[DFT (PBE)] Mg5ZnSe6 (No. 65): crystallographic density Dx = 4.433 g/cm^3, ⟨dNN⟩ = 2.726 angstrom, lattice parameter a = 5.486 angstrom, cell length b = 16.45 angstrom, cell parameter along the c axis = 5.485 angstrom, avg. NN distance at the Se site (6 neighbors) = 2.743 angstrom
[rev-vdW-DF2] CdAlGaS4 (I-4), -3% biaxial strain in the (110) plane, other dimensions held: electron effective mass m* = 0.24 m_0
[HSE06@PBE] In2GaAlS6 (No. 146), ordered R3 structure with 62% unlike-atom pairs: calculated energy band gap = 1.75 eV
[PBE+D3(BJ)] AlB3N4 (Pmm2): lattice parameter a = 2.641 angstrom, cell length b = 6.367 angstrom, cell parameter along the c axis = 4.708 angstrom, crystallographic density Dx = 2.422 g/cm^3, ⟨dNN⟩ = 1.500 angstrom
[LAK] Li2Bi2Se3S (No. 44) (remark: doubtful: it includes the strain energy of another functional's geometry): E_form = -0.69 eV/atom
[MACE-MPA-0 (machine-learned potential)] CdMnTe2 (No. 115): G_VRH = 12.78 GPa, VRH-averaged elastic modulus E = 34.42 GPa, ν (Hill average) = 0.347, longitudinal acoustic velocity (polycrystalline average) = 3.290 km s⁻¹, polycrystalline transverse sound velocity = 1.593 km s⁻¹, θD from the mean sound velocity = 163.2 K
[AM05] B19 TiPd (No. 51): calculated energy band gap = 0.00 eV
[rigid-ion Morse (force field)] ZrGe3O8 (Cmmm): G_VRH = 150.4 GPa, VRH-averaged elastic modulus E = 381.9 GPa, ν (Hill average) = 0.269, longitudinal acoustic velocity (polycrystalline average) = 8.976 km s⁻¹, polycrystalline transverse sound velocity = 5.043 km s⁻¹, θD from the mean sound velocity = 769.7 K
[DFT (PBE)] TiMoN2 (No. 187), -3% biaxial strain parallel to (10-10): density of electronic states g(E) within roughly 0.2 eV on either side of the Fermi level = 0.375 states/eV per atom, avg. Fermi velocity vF = 2.362 10⁵ m/s, strain energy Es = 41.55 meV/atom, average of the two in-plane principal stresses (tension taken as positive) = -23.17 GPa
[DFT (PBEsol)] CaZrCo4Si4 (No. 12), uniaxial [010] strain of -2.25%, laterally clamped: strain energy Es = 6.291 meV/atom, σ_uniaxial (tensile > 0) = -6.366 GPa
[DFT (PBE)] LiCrRu2 (Fm-3m), +1% biaxial strain in the (001) plane: crystallographic density Dx = 8.690 g/cm^3, ⟨dNN⟩ = 2.531 angstrom, shortest Cr nearest-neighbour distance = 2.531 angstrom, distance from Cr to its farthest first-shell neighbor = 2.531 angstrom, εzz (z normal to the (001) plane) = -1.044 %
[DFT (PBEsol)] InGaZnO4 (No. 160), uniaxially strained by -3.6% along [0001]: volume per atom = 11.6 Å³/atom